HSE gives the Cl_O–V_O pair in α-Al₂O₃ [R-3c] (charge 0, spin 1/2, about C1 symmetry, nucleus: Al with 5 O at 1.86 to 2.05 Å, 2.43 Å from the atom with the most spin) a quadrupole coupling eQVzz/h of ²⁷Al of -12.8 MHz, a field-gradient asymmetry η of 0.11, a net spin on the atom (in its Voronoi cell) of 0.192 electrons, a net s spin on the atom (in its PAW sphere) of 0.057 electrons, a net p spin on the atom (in its PAW sphere) of 0.052 electrons and a net d spin on the atom (in its PAW sphere) of 0.012 electrons.
ωB97M-V//r2SCAN+rVV10 predicts that the reaction O-H* + HfCp(NMe2)3 → O-Hf(C5H5)(NMe2)2* + HNMe2 (HfCp(NMe2)3 = (cyclopentadienyl)tris(dimethylamido)hafnium) at a full inhibitor layer of acetylacetone (enol) (bound by Hacac + OH* → C5H7O2* + H2O; 3.3 per nm²), less one molecule per cell, on amorphous HfO2 with 6.7 OH per nm² (1.19 nm² cell) (remark: not checked against measurements; a surface atom is drawn up, over an unknown barrier; an unconfirmed saddle; one patch of a glass that a learned potential made) has a transition-state energy (relative to the separated reactants) of 0.84 eV, an activation barrier (from the adsorbed state) of 1.67 eV and a shift of the transition-state energy by the inhibitor (inhibited less uninhibited surface, each at its best site) of 2.65 eV.
HSE predicts that Mn_Hf in ordered Hf₀.₅Zr₀.₅O₂ [Pc] (ordered phase of the alloy, minimum-energy defect configuration at each q) (remark: the supercell may bias an open shell's anisotropy; not checked against measurements) has a lowest principal value of the elastic dipole (positive if it expands the crystal) (charge -2, Fermi level at the valence band top) of 1.8 eV, a middle principal value of the elastic dipole (positive if it expands the crystal) (charge -2, Fermi level at the valence band top) of 8.7 eV and a highest principal value of the elastic dipole (positive if it expands the crystal) (charge -2, Fermi level at the valence band top) of 9.4 eV.
a collision-limit estimate on ωB97M(2)//PBE0-D3(BJ) with Lindemann falloff gives the gas-phase reaction Ti(CH3CH(CH3)O)4 → Ti(CH3CH(CH3)O)3(CH3CHO) + CH3 (remark: not checked against measurements) a log10 of an upper bound on the rate constant in s⁻¹ (300 °C, in 100 Pa of N2) of -12.4.
RPBE//rev-vdW-DF2 gives the reaction CH* + O* → OH* + C* on Mo(111) an activation barrier from the separately adsorbed reactants of 0.71 eV.
r²SCAN predicts that the 24 Ga atoms in amorphous InGaZnO₄ with a low mass density of 4.75 g cm⁻³ (melt-quench model no. 6, without defects) (remark: such values missed their lab check; a learned potential made the glass) has a mean size of the quadrupole coupling C_Q of ⁷¹Ga (over all) of 17.7 MHz and a mean size of the quadrupole coupling C_Q of ⁷¹Ga (over the 22 bonded to 4 O) of 18.0 MHz.
r2SCAN+rVV10 predicts that GeH4 adsorbed on bare CoSi2(111), ending in a Si-Co-Si trilayer (coverage 0.91 per nm², intact) (remark: at best metastable, as a reacted form is lower in r2SCAN+rVV10) has a net Bader charge on the adsorbate of -0.02 e and a work function change on adsorption of -0.06 eV.
HSE06-D3(BJ)//r2SCAN+rVV10 predicts that the reaction O-H* + GeCl4 → O-GeCl3* + HCl (first ligand exchange) on (101) surface of α-cristobalite SiO₂ with 4.9 Q³ silanols per nm² (1.63 nm² surface cell) (remark: not checked against measurements) has an adsorption energy before reaction (negative if bound) of -0.51 eV, a reaction energy (from the separated reactants to the separated products) of -0.10 eV, a reaction energy (from the separated reactants to the adsorbed products, before desorption) of -0.52 eV and a desorption energy of the gaseous product of 0.42 eV.
rev-vdW-DF2 gives a single Zn-for-Si substitution 2.1 Å under the terminating Sc plane of ScSi(010) (axes c < a < b) (remark: this method missed its lab check on pure metals; run without spin, though it may be magnetic; reference state: run without spin, though it may be magnetic) a segregation energy (from the like site 5.4 Å deep, negative if this site is favored) of -0.16 eV.
r²SCAN predicts that B-doped wurtzite Al₀.₆₇Sc₀.₃₃N with B on 16.7% of cation sites ((0001) film, -1% biaxial strain, Al₂₄Sc₁₆B₈N₄₈ SQS cell, homogeneous polarization switching via the h-BN-like structure) (remark: the same calculation in r2SCAN+rVV10 missed its lab check; real films switch at far lower fields) has an intrinsic coercive field from the path's steepest slope (forward) of 37.2 MV/cm and an intrinsic coercive field from the path's steepest slope (backward) of 25.0 MV/cm.
LAK on r2SCAN geometries predicts that an O atom (bonded to 3 In and 1 Ga; 3.93 Å from the defect) at interstitial H (charge +1; as a hydroxyl; nearest metals In at 2.6 Å, In at 2.6 Å, Ga at 2.8 Å, In at 2.8 Å and In at 3.2 Å) in amorphous oxide of In and Ga in the atomic ratio 3:1 (remark: such values missed their lab check; a learned potential made the glass; includes a lasting rearrangement of the glass) has a quadrupole coupling C_Q of ¹⁷O of 1.64 MHz.
rev-vdW-DF2 gives BI₃ on the bare copper (111) surface (non-dissociative adsorption, θ = 1.14 nm⁻²) (remark: at best metastable, as a reacted form is lower in r2SCAN+rVV10) a shortest bond from adsorbate B to surface Cu of 2.19 Å.
r2SCAN-D4/SMD//B3LYP-D4 predicts that the reaction HF + Si(OH)₃(OAl(OH)₂(H₂O)) → Si(OH)₄ + AlF(OH)₂(H₂O) in aqueous solution (non-ionized species at 1 mol·L⁻¹ in pure water, solvent not modeled explicitly) (remark: checked against only a few measurements; the continuum hydrates HF too weakly) has a Gibbs energy of reaction at 25 °C of -40.5 kJ/mol.
ωB97M-V/SMD//B3LYP-D4 with no outer waters predicts that the water-solvated [Sn(H₃SiO₄)(OH)₃(H₂O)₂] complex (distorted octahedral, singlet, ligand bound by 1 O, protonated at O ×3; ligand, in any protonation state: silicate) has a HOMO energy of -10.896 eV, a LUMO energy (may be a diffuse state) of 0.203 eV, a continuum solvation energy of -180.5 kJ/mol and a dipole moment of 9.44 D.
optB88-vdW//rev-vdW-DF2 predicts that the dissociation of adsorbed SiCl₂ into adsorbed SiCl and Cl on Rh(211) (remark: not checked against measurements) has a reaction energy (each species adsorbed separately) of -1.19 eV.
ωB97M-V//PBE0-D3(BJ) gives the gas-phase reaction AlCl2(NHtBu) → AlCl2 + NHtBu (remark: not checked against measurements) a bond dissociation enthalpy at 298 K of 424.2 kJ/mol, a Gibbs energy of reaction at 298 K and 1 bar of 368 kJ/mol, a Gibbs energy of reaction at 500 K and 1 bar of 327 kJ/mol and a Gibbs energy of reaction at 700 K and 1 bar of 287 kJ/mol.
r2SCAN with HSE06 band edges predicts that Co_Si in 4H-SiC (Wyckoff site 2b, CN = 4 (C), d_avg = 1.89 Å, elemental reservoirs) (remark: not checked against measurements) has a formation energy with Fermi level in mid gap of 4.07 eV and a most stable charge with Fermi level in mid gap of 0.00 e.
rev-vdW-DF2//PBE0-D3(BJ) gives the gas-phase reaction Rh(CH2CHCH2)3 → Rh(CH2CHCH2) + CH2CHCH2CH2CHCH2 (remark: not checked against measurements) a reaction enthalpy at 298 K of 237.3 kJ/mol.
ωB97M-V//ωB97X-D3(BJ) predicts that the gas-phase dissociation NiMe⁻ → Ni⁻ + CH3 (remark: not checked against measurements; the double hybrid and the other functionals disagree; a ground state's spin is unsure) has a dissociation energy at 0 K of 1.94 eV.
r2SCAN-D4//ωB97X-D3(BJ) gives e + CF₂ClCF₂Cl → F + CF₂ClCFCl+ + 2e (dissociative ionization, gas phase) (parent molecule: 1,2-dichlorotetrafluoroethane) a thermochemical threshold energy at 0 K of 13.46 eV.
r²SCAN gives an O atom (bonded to 2 In and 2 Zn; 1.90 Å from the defect) at interstitial H (charge -1; as a hydroxyl; nearest metals Zn at 2.3 Å, Zn at 2.5 Å, In at 2.6 Å, In at 2.6 Å and In at 2.9 Å) in In-Ga-Zn oxide (amorphous, 3:1:2 metal atomic ratio) (remark: such values missed their lab check; a learned potential made the glass; it may ionize in a larger cell; metals trap two of the electrons, and in HSE06 such forms are almost never as stable as charge +1) a quadrupole coupling C_Q of ¹⁷O of -2.16 MHz and a field-gradient asymmetry η of 0.78.
PBE0-D3(BJ)//ωB97X-D3(BJ) gives the product complex of the gas-phase ligand exchange Rh(acac)(cod) + Al(CH3)3 → Rh(CH3)(cod) + Al(acac)(CH3)2 (singlet; acac: acetylacetonate, cod: 1,5-cyclooctadiene) (remark: not checked against measurements) an enthalpy at 298 K relative to the separated reactants of -157.3 kJ/mol.
LAK on r2SCAN geometries gives an In atom (bonded to 6 O; 3.61 Å from the defect) at interstitial H (charge +1; as a hydroxyl; nearest metals In at 2.5 Å, In at 2.7 Å, In at 2.7 Å, In at 2.9 Å and Ga at 2.9 Å) in In-Ga-Zn oxide (amorphous, 3:2:1 metal atomic ratio) (remark: such values missed their lab check, which had only other elements; a learned potential made the glass) a quadrupole coupling C_Q of ¹¹⁵In of -46 MHz.
r²SCAN gives an O atom (bonded to 4 In; 2.87 Å from the defect) at an O vacancy holding one H (charge +1; as H on metal; the missing O was bonded to 4 In; nearest metals In at 2.1 Å, In at 2.1 Å, In at 2.4 Å, In at 2.5 Å and In at 3.6 Å) in amorphous oxide of In and Zn in the atomic ratio 1:1 (remark: not checked against measurements; a learned potential made the glass; without the cell's charged background, about 0.2 eV higher per unit of positive charge; with the core hole its sign may differ) an initial-state O 1s binding-energy shift (relative to its element's mean in the defect-free film) of -0.08 eV and an initial-state O 1s binding-energy shift (relative to the same atom without the defect) of 0.17 eV.